r2SCAN gives Cu1 Ga1 Hg2 S1 Te3 [Cm, #8] (+3.6% equibiaxial strain in (001)) a lowest q = 0 optical phonon frequency ν_opt (minus sign if imaginary) of 31.41 cm^-1.

r2SCAN gives Al3 Nb2 V1 [C2/m, #12] (remark: doubtful: the cell and its end members may not have kept one structure) a formation energy referenced to the Cmmm phases of VAl and NbAl of 5.350 meV per atom.